First-principles data

* orthorhombic Bi3Sb2Se (Immm): PBEsol E_form -0.05 eV per atom
* monoclinic Fe2Pt3Mn2 (C2/m): r2SCAN (remark: not the ground state) E_form -0.38 eV per atom
* tetragonal Fe6InGe (P4/mmm): PBEsol E_form 0.01 eV per atom
* hexagonal Cu2NCl (P-6m2): PBEsol E_form 0.47 eV per atom
* CrTi2NbN4 (C2/m): PBEsol E_form -1.40 eV per atom
* monoclinic CdHg4Se3Te2 (Cm): MACE-MPA-0 (machine-learned potential) E_form -0.27 eV per atom
* monoclinic CsRbCu4Cl4I2 (Pm): PBEsol E_form -0.95 eV per atom
* Cd3HgZn4S8 (R3m): PBEsol E_form -0.63 eV per atom
* hexagonal UPdSn (P6/mmm): HSE06 E_form -0.51 eV per atom
* tetragonal Ti2FeRuCo2Al2 (P-4m2): LDA (remark: doubtful: it includes the strain energy of another functional's geometry) E_form -0.70 eV per atom
* orthorhombic SrCu2SiTe4 (I222): PBEsol E_form -0.39 eV per atom
* tetragonal Au3SiTe4 (I-42m): r2SCAN (remark: doubtful: it includes the strain energy of another functional's geometry) E_form -0.05 eV per atom
* Co4NiVS8 (R3m): HSE06 (remark: doubtful: it includes the strain energy of another functional's geometry) E_form -0.63 eV per atom
* orthorhombic Ti2MnPt2CoAl2 (C222), ordered C222 structure: HSE06 (remark: doubtful: it includes the strain energy of another functional's geometry) E_form -0.81 eV per atom
* cubic SrHfSn2O6 (F-43m): r2SCAN+rVV10 E_form -2.58 eV per atom
* orthorhombic bismuth niobate (Cmcm): r2SCAN E_form -2.19 eV per atom
* tetragonal Sc4BiS3 (I4/mmm): PBEsol E_form -1.53 eV per atom
* monoclinic PdGaF6 (C2/m): PBEsol (remark: doubtful: it includes the strain energy of another functional's geometry) E_form -1.81 eV per atom
* orthorhombic Ba2ZrSTe2Se (Immm): r2SCAN E_form -1.97 eV per atom
* trigonal Hf2Ta3N4 (P-3m1): PET-OMat-S (machine-learned potential) E_form -1.30 eV per atom
* rhombohedral In3BP4 (R3m): PBEsol E_form 0.06 eV per atom
* SnTe3 (P4/nmm): PET-OMAD-S (machine-learned potential) E_form -0.12 eV per atom
* c-titanium disulfide: MACE-MPA-0 (machine-learned potential) E_form -1.26 eV per atom [experimental value: TiS2 (P-3m1): formation enthalpy -400.8 kJ/mol (298.15 K)]
* trigonal CsRbPtC2 (P3m1): r2SCAN+rVV10 E_form -0.17 eV per atom
* YSeF (P63/mmc): SevenNet-0 (machine-learned potential) E_form -2.84 eV per atom
* rhombohedral TiTa3C3Si (R3m): PBEsol E_form -0.66 eV per atom
* tetragonal YAuAg (I4mm): HSE06 (remark: doubtful: it includes the strain energy of another functional's geometry) E_form -0.64 eV per atom
* triclinic Na2AlGaSSe3 (P1): MS2 (remark: doubtful: it includes the strain energy of another functional's geometry) E_form -1.07 eV per atom
* tetragonal Fe2ZnAl (I4/mmm), ferromagnetic: HSE06 (remark: doubtful: it includes the strain energy of another functional's geometry) E_form -0.06 eV per atom
* rhombohedral Sn3Si4Ge7 (R3m), 29% unlike-species pairs, R3m ordering: r2SCAN E_form 0.09 eV per atom
* FeAlGe (I4mm): AM05 (remark: doubtful: it includes the strain energy of another functional's geometry) E_form -0.24 eV per atom
* MgZn4S4Te (I-4m2): MS2 (remark: doubtful: it includes the strain energy of another functional's geometry) E_form -0.83 eV per atom